DFT results

| Formula | System | Functional | Result |
|---|---|---|---|
| [Bi(OH)2(H2O)4]⁺ in aqueous solution | roughly octahedral, singlet | ωB97M-V/SMD//B3LYP-D4 with no outer waters | lowest Bi–hydroxide bond order (Wiberg) 0.67; WBI_max(Bi–OH) 0.68; lowest Bi–OH2 Wiberg bond index 0.07; maximum bismuth–water bond order (Wiberg) 0.25 |
| [Bi(OH)3](aq) | trigonal pyramidal, S = 0 | ωB97M-V/SMD//B3LYP-D4 with no outer waters | lowest Bi–hydroxide bond order (Wiberg) 0.66; WBI_max(Bi–OH) 0.68 |